{"formula": "alpha-germanium telluride(11-20) surface", "sg": "R3m", "case": "d_slab = 4.2 Å", "observed": "GeTe (R3m): electron affinity = 4.2 eV (2e+20 carriers per cm³, from Al-Al2O3-GeTe junction, tunnelling)", "xc": "DFT-r2SCAN", "E_vac − E_CBM [eV]": 4.1}
{"formula": "GaSe (gallium selenide)", "sg": "P6_3/mmc", "case": "(11-20) facet, d_slab = 5.8 Å", "xc": "PET-OMat-S (machine-learned potential)", "γ_surf [J m-2]": 0.3}
{"formula": "ordered Hf0.25Ti0.75Si2", "sg": "C222", "case": "vanadium dopant on a Ti site (site 2 of 2), 1 out of 6", "xc": "DFT-PBE", "remark": "doubtful: it includes the strain energy of another functional's geometry", "substitution energy E_sub [eV]": 0.4}
{"formula": "BaN2 (barium pernitride)", "sg": "C2/c", "case": "(010) facet, d_slab = 4.4 Å", "xc": "DFT-PBE", "remark": "doubtful: it includes the strain energy of another functional's geometry", "γ_surf [J m-2]": 0.6}